Calculated properties

[PBEsol+D3] Cd4Se3O (P-43m): energy of mixing from CdSe and CdO in the F-43m structure = 53.49 meV/atom